Calculated properties

PBEsol gives Ge2Si5C in Pmm2 (remark: without LO-TO splitting) a highest-frequency Γ mode without LO–TO splitting of 712 cm⁻¹.

r2SCAN predicts that MgSc2SiO6 in R-3 has a volumetric mass density of 4.023 g/cc, an average distance from each atom to its closest neighbor of 1.870 Å, an a-axis length of 5.188 Å, a unit cell dimension c of 12.66 Å and a Sc-site bond length averaged over the 3 nearest neighbours of 2.053 Å.

SevenNet-l3i5 (machine-learned potential) predicts that BaPdSnSi2 in I4mm has a frequency of the lowest Γ-point optical mode (negative values denote imaginary frequencies) of 56.53 cm⁻¹.

vdW-DF3-opt2 gives SnGePb in P3m1 a formation energy from the elements of 0.2 eV per atom.

r2SCAN gives Al3BP3As in Pmm2 (remark: without LO-TO splitting) a highest-frequency Γ mode without LO–TO splitting of 636 cm⁻¹.

r2SCAN gives RbK2TlI4 in P2/m (remark: doubtful) an effective mass of electrons of 0.55 mₑ.

PET-OMAD-S (machine-learned potential) predicts that BeCuAs in R-3m has a formation energy from the elements of 0.0 eV per atom.

PBEsol+D3(BJ) predicts that GaBiIn2S6 in Cm (remark: doubtful: the cell and its end members may not have kept one structure) has an enthalpy of mixing ΔH_mix from the Cmc21 end members BiInS3 and GaInS3 of 60.42 meV/atom.